First-principles data

Ba2Sr4N3H3 [No. 12], +1.5% (010) biaxial strain, out-of-plane dimension fixed by vdW-DF2 (remark: doubtful) -> orientationally averaged effective hole mass (harmonic average) 3.242 m_0
TaW3SSe7 [No. 156], uniaxially strained by -0.5% along [11-20] by r²SCAN+D3(BJ) -> ⟨ε_⊥⟩ 0.095 %
TiPt6Ge6 [P6/mmm] by PBEsol+DMFT -> max. long-lived d moment (PM state) 0.819 Bohr magnetons, largest instantaneous d-shell moment m_inst 1.775 Bohr magnetons, quasiparticle mass enhancement 1.372
YFeC2 [P4/nmm] by GGA-PBEsol (remark: without LO-TO splitting) -> highest Γ-point phonon frequency 1073 1/cm
KDyTe2 [R-3m] by GGA-PBEsol -> volume 34 Å³ per atom
TiAl3-type Pd3In [I4/mmm], -1.5% uniaxial strain along [100] by TASK -> density of states N(E) averaged over approximately E_F ± 0.2 eV 0.355 states/eV per atom, average Fermi velocity 7.411 10⁵ m/s
Po3AsP [P2/c], +2.25% biaxial strain in the (100) plane, other dimensions held by rev-vdW-DF2 -> theoretical E_g 0.0 eV
Sr2SnRuO6 [No. 12] by GGA-PBEsol -> ΔE_f -2.1 eV/atom
Nb4MgC2As [No. 187] by r²SCAN -> density of states N(E) averaged over approximately E_F ± 0.2 eV 0.351 states/eV per atom
CuMoSe3Te [Pm] by HSE -> density of states N(E) averaged over approximately E_F ± 0.2 eV 0.437 states/eV per atom
HfPdNiAl [F-43m], on the lattice of HfPdAuAl by r²SCAN -> magnetic moment per atom 0.0 μB per atom
HgAlBSnO6 [R3] by r²SCAN -> conduction-band effective mass 0.33 m_0
pyrochlore Lu2Pt2O7, -3.6% (111) biaxial strain, out-of-plane dimension fixed by GGA-PBEsol -> orientationally averaged effective hole mass (harmonic average) 1.294 m_0, median energy of optical excitations 6.054 eV, ΔE vs. the undeformed cell 53.20 meV per atom, half-trace of the in-plane stress tensor (compression negative) -21.47 GPa
Hf3CdC2 [No. 194], +0.8% equibiaxial strain in (11-20) by r²SCAN -> strain along the (11-20) plane normal -0.371 %
TiTa2Mo4 [No. 12] by PET-OMAD-S (machine-learned potential) -> modulus of rigidity (Hill average) 65.27 GPa, Hill-averaged Young's modulus 176.9 GPa, isotropic Poisson ratio (VRH) 0.355, longitudinal wave speed c_L in a polycrystal 4.967 km/s, S-wave velocity of the polycrystalline material 2.355 km/s, Debye temperature from elastic wave velocities 313.1 K
Hf4TiMo [No. 38] by r²SCAN -> a-axis lattice constant 3.336 angstrom, unit cell dimension b 4.849 angstrom, cell length c 15.07 angstrom, mass density 11.69 g/cc, ⟨d_NN⟩ 2.851 angstrom, minimum first-shell distance around Mo 2.716 angstrom
Ti5Rh4Al [P4/mmm], on the lattice of Ti5Mo4Al by HSE -> theoretical E_g 0.0 eV
LiZrCoSi [F-43m], on the lattice of LiZrIrSi by GGA-PBEsol -> C44 59.08 GPa, maximum atom-resolved spin moment 0.000 Bohr magnetons, isotropic Poisson ratio (VRH) 0.236, longitudinal wave speed c_L in a polycrystal 5.583 km/s, S-wave velocity of the polycrystalline material 3.280 km/s, Debye temperature from elastic wave velocities 443.2 K
bcc Fe [Im-3m], spins parallel by GGA-PBEsol -> a-axis lattice constant 2.785 angstrom, mass density 8.590 g/cc, ⟨d_NN⟩ 2.412 angstrom; vs experiment: Fe (α, Im-3m): a = 2.87 Å; Fe (α, bcc, Im-3m): density 7.87 g/cm³ (298 K)
KCoF3 [No. 123] by HSE -> magnetic moment per atom 0.0 μB per atom
LaYSi2O7 [No. 15], C2-ordered, unlike-pair fraction 33% by GGA-PBEsol -> ΔE_f -3.3 eV/atom
Cd5Zn2Se2Te5 [R3m] by GGA-PBEsol -> theoretical E_g 0.2 eV
Ti3V2Cr3 [No. 71] by MACE-MPA-0 (machine-learned potential) -> minimum optical phonon frequency ω_min at the Γ point (imaginary modes negative) 98.98 1/cm
Pd5Pt [P-62m] by rVV10 -> density of states N(E) averaged over approximately E_F ± 0.2 eV 2.238 states/eV per atom